First-principles data

Calculations on a nanosheet of MoZrTaS6 with PBEsol yield a DOS within ~0.2 eV of E_F of 0.572 states/eV per atom and a maximum atom-resolved spin moment of 0.001 μ_B.
Calculations on HfW2MoN2 [P4mm, tetragonal] with rSCAN yield a DOS within ~0.2 eV of E_F of 0.301 states/eV per atom.
With optB88-vdW, we obtain for Sr2Zr2Ir4Ga [C2/m, monoclinic] a DOS within ~0.2 eV of E_F of 0.565 states/eV per atom.
With LDA, we obtain for TaPbS2 [P63/mmc, hexagonal] (remark: doubtful) a DOS within ~0.2 eV of E_F of 0.346 states/eV per atom.
Calculations on Ba2BiNbO6 [P4/mmm, tetragonal] (at 10 GPa) with PBEsol yield a DOS within ~0.2 eV of E_F of 0.142 states/eV per atom.
Calculations on LiCdH2 [P4/mmm, tetragonal] (at 5 GPa) with r2SCAN+D3(BJ) yield a DOS within ~0.2 eV of E_F of 0.152 states/eV per atom and an average electron speed at the Fermi level of 9.674 10⁵ m/s.
With PBE+D3(BJ), we obtain for Hf2TaS5Se [Cm, monoclinic] (biaxially strained by +3% in the (001) plane) a DOS within ~0.2 eV of E_F of 0.319 states/eV per atom, an energy difference ΔE with respect to the unstrained lattice of 11.06 meV/atom and a mean in-plane stress σ_∥ (positive = tensile) of 2.676 GPa.
With PBE, we obtain for In2AlAsSb2 [P3m1, trigonal] (cell parameters taken from Ga2AlAsSb2) a DOS within ~0.2 eV of E_F of 0.039 states/eV per atom.
With LAK, we obtain for NiIn2SnO6 [P-6m2, hexagonal] (biaxially strained by +2.4% in the (0001) plane) a DOS within ~0.2 eV of E_F of 0.146 states/eV per atom.
With r2SCAN, we obtain for RuMoCN [P3m1, trigonal] a DOS within ~0.2 eV of E_F of 0.512 states/eV per atom.
With r2SCAN+SOC, we obtain for ScTe [Fm-3m] (on the lattice of ScSe) a DOS within ~0.2 eV of E_F of 0.519 states/eV per atom and an average electron speed at the Fermi level of 7.305 10⁵ m/s.
Calculations on GaSbAs2 [P-4m2, tetragonal] with PBE yield a DOS within ~0.2 eV of E_F of 0.478 states/eV per atom and an average electron speed at the Fermi level of 5.435 10⁵ m/s.
Calculations on NiAs-type TiS with LDA yield a DOS within ~0.2 eV of E_F of 0.566 states/eV per atom.
With LDA, we obtain for ordered Sn0.375Si0.625 [R3m, rhombohedral] (+2.4% (0001) biaxial strain, out-of-plane dimension fixed) a DOS within ~0.2 eV of E_F of 0.034 states/eV per atom and a mean in-plane stress σ_∥ (positive = tensile) of 3.703 GPa.
With PBE+D3, we obtain for CuZnS2 [Pmc21, orthorhombic] a DOS within ~0.2 eV of E_F of 0.667 states/eV per atom.
Calculations on HfTaSiGe [Pmn21, orthorhombic] with PBE yield a DOS within ~0.2 eV of E_F of 0.528 states/eV per atom.